Calculated properties

- Cs2ThCl6 [No. 225], (111) slab, 6.2 Å film: DFT (r2SCAN) E_surf 0.06 J m-2
- Pb7S2Se2Te3 [P-1], Sn substituting for Pb (next to 2 S and 4 Se), 1 in 14: DFT (r2SCAN) cell parameter a 4.418 Å, unit-cell parameter b 10.08 Å, lattice constant c 10.80 Å, average distance from the dopant site to its 6 nearest neighbors 3.094 Å, ΔV/V (per-atom volumes) 0.842 %
- Au4Sn2Bi3 [No. 12], (010) slab, 8.4 Å film: hybrid DFT (HSE06) density of states within about 0.2 eV of the Fermi energy 0.380 states/eV per atom
- Ba2AgGa4Ge3 [C222], Li substituting for Ga (site 1 of 3), 1 in 12: DFT (r2SCAN) cell parameter a 6.567 Å, unit-cell parameter b 6.586 Å, lattice constant c 10.54 Å, average distance from the dopant site to its 4 nearest neighbors 2.722 Å, ΔV/V (per-atom volumes) -0.766 %
- IrSn2 [Fm-3m], Na substituting for Ir, 1 in 8: DFT (PBEsol) density of states within about 0.4 eV of the Fermi energy 0.386 states/eV per atom
- YScAuAg [No. 216], (110) slab, 7.4 Å film: HISS (remark: doubtful: it includes the strain energy of another functional's geometry) E_surf 1.16 J m-2
- YAuSi [No. 62], (001) slab, 11.6 Å film: DFT (r2SCAN) electron work function 3.09 eV
- LaCuCoP2 [I-4m2], (100) surface, 7.9 Å film: BLYP density of states within about 0.2 eV of the Fermi energy 0.691 states/eV per atom
- Y3PtIn5 [No. 189], (10-10) slab, 12.8 Å film: hybrid DFT (HSE06) electron work function 3.69 eV
- InAl3AsSb3 [No. 6], neutral vacant In site (Va_{In}), 32-atom cell, from the pure elements: r²SCAN+D4 (remark: doubtful) formation enthalpy 2.53 eV
- ZrTa4C5 [No. 139], substitutional W on the Ta site (W_{Ta}) (site 2 of 2), 1 in 20: DFT (PBEsol) density of states within about 0.4 eV of the Fermi energy 0.302 states/eV per atom
- SrSbAsO6 [No. 149], (11-20) slab, 5.1 Å film: r²SCAN+rVV10 CBM depth below vacuum 3.29 eV
- Fe3Pt5 [No. 10], substitutional Ni on the Fe site (Ni_{Fe}) (next to 2 Fe and 10 Pt), 1 in 12: DFT (r2SCAN) density of states within about 0.4 eV of the Fermi energy 0.668 states/eV per atom, spin polarization near the Fermi level 6.88 %, net magnetic moment of the simulation cell (spin only) 1.87 μB, largest on-site spin moment 3.539 μB
- SrRuRhP2 [No. 119], (100) slab, 7.9 Å film: r²SCAN+SOC calculated band gap 0.00 eV
- ZrSn2S2Se4 [No. 8], nanosheet, 1 layer: rVV10 (remark: doubtful: the gap is so narrow that the bands may be inverted) direction-averaged hole mass mh (harmonic mean) 0.260 m_e
- TaSiP [No. 129], (100) slab, 5.1 Å film: DFT (r2SCAN) calculated band gap 0.00 eV